Simulation summary

Formula, Symmetry, Method, Result
Ba2MnSnO6, Fm-3m, HSE06, magnitude of the largest Mn magnetic moment within atomic spheres 2.67 μ_B
LiSc2Br6, C2/c, HSE06, magnitude of the largest Sc magnetic moment within atomic spheres 0.32 μ_B